First-principles data

| Compound | Space group | System | Functional | Remark | Result |
|---|---|---|---|---|---|
| Cu2InSeS2 | Cc | - | LDA | doubtful: it includes the strain energy of another functional's geometry | formation energy -0.40 eV per atom |
| CdZnSiO4 | Cm | In(Zn) (3-fold site), 1/4 substitution | PBEsol | - | substitution energy 1.24 eV |
| Sr2ZnNAs | P21/m | (010) surface plane, 6.0 Å thick film | PBEsol | - | surface energy 1.01 J/m² |
| FeSb2O6 | P42/mnm | - | r²SCAN | - | lattice constant a 4.686 Å; lattice constant c 9.415 Å; density 6.351 g/cm³; mean distance to the nearest neighbour 2.012 Å; shortest distance between two atoms 2.002 Å |
| ScPt2Zn2Ga2 | R-3m | - | LDA (VWN) | - | calculated band gap 0.00 eV |
| La4PdPSe2 | P2/m | - | r²SCAN | - | volume 28.4 Å³ per atom |
| SrPbSe2 | R-3m | - | SevenNet-0 (machine-learned potential) | - | shear modulus (Hill average) 20.33 GPa; Young's modulus (Hill average) 52.33 GPa; elastic constant C11 66.55 GPa; elastic constant C12 24.44 GPa; elastic constant C13 31.97 GPa; elastic constant C33 58.71 GPa |
| NbCoAl5 | P4/mmm | V(Nb)⁰, 28 atoms per supercell | r²SCAN | - | density of states within about 0.4 eV of the Fermi level 0.365 states/eV per atom |